Within SCAN, ordered Sc0.125In0.375Ga0.5N [P1] (remark: doubtful: it includes the strain energy of another functional's geometry) is found to have an energy of mixing ΔE_mix (reference states: InGaN2 and ScGaN2, both in space group Cm) of 2.944 meV atom⁻¹.